When YAlN2 (P3m1) is calculated with LDA (remark: doubtful: it includes the strain energy of another functional's geometry), the formation energy is -1.58 eV/atom.
When the indium gallium arsenide InGa₂As₃ (I-4m2) ((001) plane strained biaxially by -1.2%) is calculated with GFN1-xTB (tight binding), the energy relative to the unstrained cell is 1.677 meV/atom and the mean in-plane stress, positive in tension is -0.926 GPa.
When corundum-type Mn2O3 (R-3c) is calculated with PBEsol (remark: not the ground state), the net magnetic moment is 1.24 μB/atom.
When the scandium tantalum oxide ScTaO₄ (P-4m2) is calculated with PBEsol, the volume is 10.4 Å³/atom.
When Tl₁₂NFBr₈ (P4/m) is calculated with r2SCAN, the calculated smallest direct gap is 1.265 eV.
When Sb₂FeGaO₆ (R3) is calculated with SevenNet-0 (machine-learned potential) (remark: without LO-TO splitting), the highest zone-center phonon frequency is 639 cm-1.
We ran PET-OMAD-S (machine-learned potential) on the tungsten tin sulfide WSn₂S₆ (P-3m1) (remark: doubtful: it includes the strain energy of another functional's geometry) and found that its formation energy is -0.40 eV/atom.
When the yttrium lutetium scandium oxide Y₂LuScO₆ (P3m1) ((0001) plane strained biaxially by -0.75%) is calculated with PBE, the lattice constant a is 3.557 Å, the lattice constant c is 11.67 Å, the density is 6.409 g/cm³, the mean distance to the nearest neighbour is 2.212 Å, the shortest distance from Y to its first shell of neighbours is 2.145 Å and the longest distance from Y to its first shell of neighbours is 2.583 Å.